DFT results

| crystal | symmetry | method | result | observed |
|---|---|---|---|---|
| Ba<sub>2</sub>TiFeO<sub>6</sub> | P4/mmm, tetragonal | WC | calculated bandgap 0.00 eV | - |
| fluorite-type CoSi<sub>2</sub> | Fm-3m, cubic | PBEsol | compression modulus 195 GPa | CoSi2 (Fm-3m): bulk modulus = 158 GPa (298 K, 660 Å film on Si(100), from fitted C11 and C12, Brillouin scattering) |
| PdCoOS | R3m, rhombohedral | LAK | atomic volume 13.8 Å³/atom | - |
| SnSi<sub>3</sub>Ge<sub>4</sub> | I-42m, tetragonal | PBE | calculated bandgap 0.36 eV | - |